crystal  symmetry  theory  result
CuMnFeTe₃  #9  r²SCAN  max. atomic moment 4.29 μB; magnetization 0.00 T; E(lowest non-FM order) − E(FM) -163 meV per magnetic atom
Li₇VF₉  #8  r²SCAN+U  max. atomic moment 2.19 μB; magnetization 0.00 T; E(lowest non-FM order) − E(FM) -116 meV per magnetic atom
Ag₂MnCl₄  #164  r²SCAN+U+rVV10  max. atomic moment 4.32 μB; magnetization 0.00 T; E(lowest non-FM order) − E(FM) -1 meV per magnetic atom
Cs₂CuF₆  #225  GGA-PBE  max. atomic moment 0.50 μB; magnetization 0.06 T; Fermi-level spin polarization magnitude 100 %; E(lowest non-FM order) − E(FM) 6 meV per magnetic atom
Cu₂CoO₃  #59  r²SCAN+U  max. atomic moment 2.56 μB; magnetization 0.00 T; E(lowest non-FM order) − E(FM) -88 meV per magnetic atom
MnReO₄  #2  r²SCAN+U  max. atomic moment 4.09 μB; magnetization 0.00 T; E(lowest non-FM order) − E(FM) -3.4 meV per magnetic atom
CsRuCl3  Pm-3m  r²SCAN+rVV10  max. atomic moment 1.34 μB; magnetization 0.16 T; Fermi-level spin polarization magnitude 77 %; E(lowest non-FM order) − E(FM) 69 meV per magnetic atom
ordered CoGa₀.₅Al₀.₅  #225  r²SCAN  max. atomic moment 0.69 μB; magnetization 0.00 T; Fermi-level spin polarization magnitude 0.0 %; E(lowest non-FM order) − E(FM) -33 meV per magnetic atom